RbNaLi6Si8O20 in P1 | r²SCAN+rVV10 | enthalpy of formation: -2.8 eV/atom
Li2As7Te12 in Cm | DFT-r2SCAN | enthalpy of formation: -0.1 eV/atom
LiSrCaAlO4 in P21 | r²SCAN+rVV10 | enthalpy of formation: -3.0 eV/atom
YSc5ZrC4Sb2HF in R3m | DFT-r2SCAN | enthalpy of formation: -1.1 eV/atom
lithium molybdenum selenide (Li2Mo2Se3) in P-1 | DFT-r2SCAN | enthalpy of formation: -0.9 eV/atom
calcium palladium oxide (CaPdO3) in P21/m | DFT-r2SCAN | enthalpy of formation: -1.7 eV/atom
cobalt sulfide (CoS) in F-43m | r²SCAN+rVV10 | enthalpy of formation: -0.5 eV/atom; vs observed: CoS (P63/mmc): formation enthalpy = -85 kJ/mol (298 K)
Hf2CuGe3Te in P4/nmm | r²SCAN+rVV10 | enthalpy of formation: -0.6 eV/atom
LiMgSbO4 in I-42d | DFT-r2SCAN | enthalpy of formation: -2.2 eV/atom
Rb2LaTi2O6F in I4/mmm | DFT-HSE06 | enthalpy of formation: -3.1 eV/atom
copper gallium aluminum telluride (Cu4Ga3AlTe8) in P-4 | r²SCAN+rVV10 | enthalpy of formation: -0.3 eV/atom
BaMg3Ga2Ge2O10Cl2 in P-1 | DFT-HSE06 | enthalpy of formation: -2.3 eV/atom
copper aluminum telluride (CuAlTe2) in P21/c | r²SCAN+rVV10 | enthalpy of formation: -0.3 eV/atom
scandium nitride (Sc39N34) in P-3m1 | DFT-r2SCAN | enthalpy of formation: -2.0 eV/atom
Si2SeS3 in C2/c | DFT-r2SCAN | enthalpy of formation: -0.7 eV/atom
Hf10AuC8S3 in C2/m | DFT-r2SCAN | enthalpy of formation: -1.2 eV/atom